Simulation summary

[ωB97X-D3(BJ)] gaseous B(SiH3)Cl2, name: dichloro(silyl)borane: zero-point energy = 0.854 eV, highest harmonic vibrational frequency = 2263 cm⁻¹
[LAK on r²SCAN geometries] amorphous oxide with a metal composition of In:Ga:Zn = 1:3:2, Ga atom (bonded to 4 O; 3.34 Å from the defect) at interstitial H (charge +1; as a hydroxyl; nearest metals Zn at 2.5 Å, In at 2.7 Å, Zn at 2.8 Å, Ga at 3.0 Å and Zn at 3.0 Å) (remark: such values missed their lab check; a learned potential made the glass): C_Q(⁷¹Ga) = 24.7 MHz
[DFT-HSE06] zinc-blende Ge0.5Si0.5 (F-43m, No. 216), Ag on the Si site (Ag_{Si}), Δμi = 0 for all elements, relative to the elemental phases (remark: not checked against measurements): ΔHf (EF = E_VBM + Eg/2) = 2.57 eV, most stable charge state with the Fermi level at midgap = 0.00 e, formation energy in the +1 charge state with the Fermi level at the valence band maximum = 2.33 eV, formation energy in the 0 charge state with the Fermi level at the valence band maximum = 2.57 eV, formation energy in the -1 charge state with the Fermi level at the valence band maximum = 3.18 eV, formation energy in the -2 charge state with the Fermi level at the valence band maximum = 4.13 eV
[r²SCAN+rVV10] fluorinated monoclinic HfO2(-111), with 18.3 F per nm², band of the Hf-F stretch of F bonded to Hf (6 modes per cell), computational cell 1.3 nm² in area (remark: such values missed their lab check in r2SCAN+rVV10): intensity-weighted harmonic frequency ΣI_iω_i/ΣI_i = 659 cm⁻¹
[scalar-relativistic r²SCAN] Ne–Sn pair (neutral atoms, isolated), lowest-lying state found, unrestricted orbitals: difference between the numbers of majority- and minority-spin electrons at 0.2 Å = 0.00, difference between the numbers of majority- and minority-spin electrons at 0.25 Å = 0.00, difference between the numbers of majority- and minority-spin electrons at 0.3 Å = 0.00, difference between the numbers of majority- and minority-spin electrons at 0.35 Å = 0.00, difference between the numbers of majority- and minority-spin electrons at 0.4 Å = 0.00, difference between the numbers of majority- and minority-spin electrons at 0.45 Å = 0.00
[ωB97M-V//ωB97X-D3(BJ)] gaseous Ru(SiH3)Cp: ground-state spin multiplicity (2S+1) = 1
[DFT-r2SCAN] alpha-beryllium monoxide, P at an interstitial site (P_{i}), most stable configuration on the diffusion path (remark: a rival form or path lies close; not checked against measurements): algebraically smallest eigenvalue of Pij, the elastic dipole tensor, in the -1 charge state with EF at the valence-band edge (positive if the crystal expands) = 24.0 eV, middle of the three eigenvalues of the elastic dipole P, charge state q = -1, Fermi level pinned at the VBM, P > 0 for expansion = 41.2 eV, largest eigenvalue of the defect force-dipole tensor at charge -1, with the Fermi level at the valence band edge (positive when the defect expands the lattice) = 41.4 eV
[CCSD(T)//ωB97X-D3(BJ)] gaseous SbH2(NHMe), name: dihydrido(methylamido)antimony (remark: not checked against measurements; the ion is at best metastable): adiabatic EA = -0.32 eV, anion VDE = 0.64 eV
[transition-state theory on r²SCAN+rVV10] organosilicate glass (SiCOH) with CH3/Si = 1/3 (Si30C10O55H30 model), one Cl2 molecule, in the ring of 9 Si and 9 O forming one cell's limiting constriction, whose centre lies 2.11 Å from the nearest atom of the undistorted network, shortest contact 2.58 Å for Cl···O (remark: not checked against measurements; the glass is a bond-switching model; may hold only below about 10^4 Pa; a lower path may be missing; uncertain by an order of magnitude or more; a real film may be far more permeable): log10 of that cell's dilute-gas permeability in mol/(m s Pa) at 25 °C = -30.9
[TASK on r²SCAN geometries] Si3Ge (P-4m2) with Sn on 3.12% of the Ge sites (3.8×10²⁰ cm⁻³), ordered alloy, periodic array of neutral dopants, at the undoped r2SCAN lattice, no spin-orbit coupling (remark: the same calculation in HSE06 missed its lab check): calculated bandgap shift upon doping, measured between the host-like band edges = -0.024 eV
[DFT-r2SCAN] hydrogen interstitial (H_i) in the vicinity of the SiO2–4H-SiC(1-100) interface, 5.6 Å into the amorphous SiO2 from interface 2, bonded to 1 O at charge +1, bonded to 1 Si at charge -1, Fermi level at the VBM of 4H-SiC, against H2 molecules (remark: one site in one model; the H stays a proton, with its electrons on the stack's own atoms; not checked against measurements): defect formation energy in charge state 0 = 2.09 eV
[transition-state theory on RPBE//r²SCAN+rVV10] clean (110) facet of rutile-structured TiO2, etch step PF3(g) → F (on 1 Ti) + PF2 (on 1 O and 1 Ti) (PF3 breaking its P-F bond), periodic surface cell, 1.15 nm² in area (remark: not checked against measurements; sensitive to the slab's thickness): log10 of the reaction rate per free site (s⁻¹) from the gas at 1 Torr and 25 °C = -19.5, log10 of the reaction rate per free site (s⁻¹) from the gas at 1 Torr and 250 °C = -10.6, log10 of the reaction rate per free site (s⁻¹) from the gas at 1 Torr and 600 °C = -5.7
[B2GP-PLYP-D3(BJ)//ωB97X-D3(BJ)] gas-phase dissociative electron attachment e⁻ + WCpH → WH⁻ + Cp (remark: not checked against measurements; spin-contaminated): thermochemical threshold at 0 K = 3.62 eV
[RPBE//rev-vdW-DF2] reaction N2* → 2 N* on N/Ti-terminated TiN(100) (remark: not checked against measurements): reaction energy E_rxn, non-interacting separate adsorbates = 2.89 eV
[r²SCAN-D4//ωB97X-D3(BJ)] electron-induced loss of a singly charged hydrogen cation from gas-phase SiHBr2I leaving neutral SiBr2I and 2 free electrons (remark: not checked against measurements): thermochemical threshold at 0 K = 17.04 eV
[B3LYP-D4/C-PCM] the first intermediate in the aqueous cleavage of the Si-Si bond of SiH2(OH)-SiH2PH2 (a cluster model of phosphorus-doped silicon) by F⁻, 3 further explicit waters, etchant at 1 mol/L, associative path; at this point: adduct: interatomic distance r(Si-Si) for the bond to the departing group = 2.363 angstrom, new Si–F bond length = 1.892 angstrom, entering group–reaction centre–leaving group bond angle = 84 degrees
[ωB97M-V//ωB97X-D3(BJ)] gas-phase dissociation SnCl4(NCMe)⁺ → SnCl3(NCMe) + Cl⁺, NCMe: acetonitrile (remark: not checked against measurements): dissociation energy at 0 K = 6.67 eV
[scalar-relativistic LDA] Ni–Rh pair (neutral atoms, isolated), lowest-lying state found, unrestricted orbitals (remark: unlike r2SCAN's): difference between the numbers of majority- and minority-spin electrons at 1 Å = 1, difference between the numbers of majority- and minority-spin electrons at 1.1 Å = 1
[HSE06-D3//r²SCAN+rVV10] 2,2,6,6-tetramethyl-3,5-heptanedione (enol) adsorbed on amorphous SiO2 with 4.1 F per nm², 0.69 intact molecules per nm² (remark: not checked against measurements; one small patch, and a learned potential made the glass; the surface is metastable, as it has a lower form): ΔE_ads (negative means binding) = -0.87 eV
[ωB97M-V//r²SCAN+rVV10] NH3 on clean In0.5Ga0.5As(110), 0.69 intact molecules per nm² (remark: the same calculation in r2SCAN+rVV10 missed its lab check; the alloy is an ordered stand-in): ΔE_ads (negative means binding) = -1.28 eV
[r²SCAN+rVV10//rev-vdW-DF2] the reaction MoCl5* → MoCl4* + Cl* on Mo(110) precovered with 10.7 O per nm², 1.12 nm² cell (remark: the same calculation in rev-vdW-DF2 missed its lab check on clean surfaces' barriers; the layer rearranges into a higher form than its reference, and a lower one may exist; it may split as it lands; the layer has a lower arrangement that the search missed; further bonds break past the saddle): forward barrier Ea,fwd, referenced to the adsorbed reactant = 0.65 eV
[ωB97M-V//PBE0-D3(BJ)] gas-phase reaction Al(N(CH3)2)2Cl → Al(N(CH3)2)(CH3N)Cl + CH3 (remark: not checked against measurements): enthalpy change for the reaction at 298 K = 364.1 kJ/mol
[HSE06 on r²SCAN geometries] indium zinc oxide (amorphous, 1 In per 5 Zn), Zn atom (bonded to 4 O at 1.91 to 2.07 Å), no defects, quench #2 (remark: such values missed their lab check; a learned potential made the glass): ⁶⁷Zn quadrupolar coupling constant C_Q = 25.1 MHz
[DFT-r2SCAN] Pt adatom on Al-terminated fluorite PtAl2(111), ideal bulk truncation, energetically most favorable termination (remark: not checked against measurements; a lower form of the defect may exist): attempt frequency (Vineyard) = 12 THz, absolute value of the transition-state imaginary frequency = 0.9 THz